Calculated properties

We ran r2SCAN meta-GGA on Ce-doped polar orthorhombic Hf₀.₅Zr₀.₅O₂ (Pca2₁) with Ce on 6.25% of cation sites ((111) film at -1% biaxial strain, one quasi-random Hf15Zr15Ce2O64 cell, single domain, axis 1 the long one and 3 along the polarization as counted from fluorite) (remark: not checked against measurements) and found that its elastic constant C11 is 384 GPa, its elastic constant C22 is 403 GPa, its elastic constant C33 is 393 GPa, its elastic constant C23 is 138 GPa, its elastic constant C13 is 121 GPa and its elastic constant C12 is 156 GPa.
When H₂* + Br* → HBr* + H* on the silicon-terminated (112) surface of tetragonal MoSi₂ is calculated with harmonic transition-state theory on RPBE//rev-vdW-DF2, the log10 of the forward rate constant in s⁻¹ (200 °C, per site at unit coverages) is -1.9, the log10 of the forward rate constant in s⁻¹ (300 °C, per site at unit coverages) is 0.0, the log10 of the forward rate constant in s⁻¹ (400 °C, per site at unit coverages) is 1.4 and the log10 of the backward rate constant in s⁻¹ (300 °C, per site at unit coverages) is 9.8.
We ran HSE06 on r2SCAN geometries on a Zn atom (bonded to 4 O at 1.96 to 2.05 Å) (the lower in coupling of 2 such) in amorphous 2:1:3 indium-gallium-zinc oxide (defect-free, quenched sample 2) (remark: such values missed their lab check; a learned potential made the glass) and found that its quadrupole coupling C_Q of ⁶⁷Zn is -19.6 MHz.
When a selenium-on-arsenic substitution (SeAs) in AlAs (aluminum arsenide) (charge +1) is calculated with HSE06 hybrid DFT, the distance from Se to Al (the 4 nearest Al) is 2.55 Å and the stretching force constant between Se and Al (the 4 nearest Al) is 2.9 eV/Å².
We ran scalar-relativistic r2SCAN on a neutral C atom interacting with a neutral K atom in vacuum (lowest electronic state found) and found that its highest occupied orbital energy (0.35 Å apart) is -3.71 eV, its highest occupied orbital energy (0.4 Å apart) is -3.71 eV, its highest occupied orbital energy (0.45 Å apart) is -3.89 eV, its highest occupied orbital energy (0.5 Å apart) is -4.51 eV, its highest occupied orbital energy (0.6 Å apart) is -5.01 eV and its highest occupied orbital energy (0.7 Å apart) is -4.01 eV.
When antipolar orthorhombic (Pbca) HfO₂ doped with 6.25 cat.% Ce (clamped to the polar phase's (111) plane at -1% biaxial strain, in its own lowest orientation, one quasi-random Hf30Ce2O64 cell) is calculated with r2SCAN+rVV10, the volume per cation site is 33.06 Å³ and the mean in-plane stress (positive if tensile) is -3.6 GPa.
We ran RPBE ΔSCF on r2SCAN+rVV10 geometries on a surface Mo atom (bonded to 10 Mo, and to O of the adsorbate; 0.1 Å above the adsorbate-free surface's top heavy atom; one of 2 alike) beside intact adsorbed tricarbonyl(2,3-dimethylbutadiene)ruthenium on adsorbate-free Mo (110) facet (coverage 0.89 per nm²) (remark: its lab check passed, but had no case like this; at best metastable, as a reacted form is lower) and found that its core-level Mo 3d5/2 binding energy (from the Fermi level, calibrated to one measured line) is 227.83 eV and its core-level Mo 3d5/2 binding-energy shift (relative to the substrate's own line) is -0.06 eV.
We ran HISS on a substitutional nitrogen impurity (N_O) in an amorphous oxide of In and Zn in the atomic ratio 1:2 (at an O site originally bonded to Zn at 1.86 Å, Zn at 1.90 Å, Zn at 1.90 Å) (remark: a learned potential made the glass; not checked against measurements, and a related check on crystals missed; one site in one model) and found that its transition level below conduction band (+1/-1) is 0.82 eV and its transition level above valence band (+1/-1) is 2.31 eV.
We ran vdW-DF2 on CF₄ on NH-terminated TiN(111), with 1 ML NH in the next-layer N sites (coverage 1.08 per nm², intact) (remark: not checked against measurements; an idealized termination) and found that its adsorption energy (negative if bound) is -0.19 eV.
When the reaction O-H* + SiMe3(NMe2) → O-SiMe3* + HNMe2 (first ligand exchange) on GaN(0001), with OH on three in four of the top Ga atoms and H2O on the rest (1.05 nm² cell) is calculated with r2SCAN+rVV10 (remark: the polar slab has an unscreened field), the Bader charge of the reacting O atom at the transition state is -1.40 e, the Bader charge of the reacting H atom at the transition state is 0.45 e, the Bader charge of the reacting Si atom at the transition state is 2.98 e and the Bader charge of the reacting N atom at the transition state is -1.27 e.
We ran a collision-limit estimate on CCSD(T)//PBE0-D3(BJ) on the gas-phase reaction Ge(OH)4 → Ge(OH)3 + OH (remark: not checked against measurements) and found that its log10 of an upper bound on the high-pressure rate constant in s⁻¹ (200 °C) is -30.8, its log10 of an upper bound on the high-pressure rate constant in s⁻¹ (300 °C) is -22.2 and its log10 of an upper bound on the high-pressure rate constant in s⁻¹ (400 °C) is -16.2.
When tetragonal P42/nmc ZrO₂ with La and Nb substituting 3.12% and 3.12% of the cations, respectively (stress-free, one quasi-random Zr30LaNbO64 cell) is calculated with HSE06 hybrid DFT (remark: not checked against measurements), the mean optical permittivity is 4.74.